First-principles data

1. AgZn4Al (F-43m): r2SCAN Bader volume averaged over Ag sites 18.8 Å^3, Bader volume averaged over Zn sites 14.3 Å^3, Bader volume averaged over Al sites 14.9 Å^3
2. Sr3Ni4In4 (I-43m): r2SCAN Bader volume averaged over Sr sites 20.3 Å^3, Bader volume averaged over Ni sites 17.1 Å^3, Bader volume averaged over In sites 29.6 Å^3
3. Pd13In2 (P-1): r2SCAN Bader volume averaged over Pd sites 15.7 Å^3, Bader volume averaged over In sites 14.3 Å^3
4. C12H12ClNO3 (P-1): r²SCAN+rVV10 Bader volume averaged over C sites 9.2 Å^3, Bader volume averaged over H sites 6.2 Å^3, Bader volume averaged over O sites 16.4 Å^3, Bader volume averaged over N sites 12.7 Å^3, Bader volume averaged over Cl sites 29.1 Å^3
5. BaLaAu10 (Pmmm): r2SCAN Bader volume averaged over Ba sites 25.2 Å^3, Bader volume averaged over La sites 22.5 Å^3, Bader volume averaged over Au sites 21.2 Å^3
6. Y4Co2Ga5 (No. 10): r2SCAN Bader volume averaged over Y sites 16.0 Å^3, Bader volume averaged over Co sites 19.0 Å^3, Bader volume averaged over Ga sites 24.3 Å^3
7. Ba8Mn8O21 (No. 6): r²SCAN+U Bader volume averaged over Ba sites 22.9 Å^3, Bader volume averaged over Mn sites 8.8 Å^3, Bader volume averaged over O sites 13.0 Å^3
8. VCo2Pd (R-3m): r2SCAN Bader volume averaged over V sites 9.6 Å^3, Bader volume averaged over Co sites 12.2 Å^3, Bader volume averaged over Pd sites 15.3 Å^3
9. B2 ZrPd: r2SCAN Bader volume averaged over Zr sites 14.6 Å^3, Bader volume averaged over Pd sites 22.6 Å^3
10. La6Zn3Al (P21/m): r2SCAN Bader volume averaged over La sites 27.5 Å^3, Bader volume averaged over Zn sites 28.4 Å^3, Bader volume averaged over Al sites 33.8 Å^3
11. C15H9BrMnN3O3 (No. 2): r²SCAN+rVV10 Bader volume averaged over Mn sites 8.3 Å^3, Bader volume averaged over C sites 10.0 Å^3, Bader volume averaged over O sites 20.5 Å^3, Bader volume averaged over N sites 12.8 Å^3, Bader volume averaged over H sites 6.1 Å^3, Bader volume averaged over Br sites 38.1 Å^3
12. RbAgTe (No. 194): r²SCAN+rVV10 Bader volume averaged over Rb sites 28.2 Å^3, Bader volume averaged over Ag sites 27.9 Å^3, Bader volume averaged over Te sites 44.0 Å^3